Simulation summary

* am-HfO<sub>2</sub> with a surface OH concentration of 6.7 per nm², Hf atom (in C7H11HfN; bonded to N and 5 C, and to 3 O of the surface) of the adsorbed product of the step O-H* + O-Hf(C5H5)(NMe2)2* → (O)2Hf(C5H5)(NMe2)* + HNMe2 (earlier: HfCp(NMe2)3 binds at O-H and loses NMe2 as HNMe2), coverage 0.84 per nm²: r2SCAN+rVV10 (remark: one small patch, and a learned potential made the glass; the product may have lower forms) bond length d(Hf-N) 2.31 angstrom, d<sub>min</sub>(Hf–C) 2.50 angstrom, maximum bond distance r<sub>max</sub>(Hf–C) 2.55 angstrom, shortest Hf(adsorbate)–O(surface) bond length 1.92 angstrom, maximum Hf–O bond distance to the substrate 2.15 angstrom, vertical position with respect to the top non-H surface atom prior to adsorption -0.4 angstrom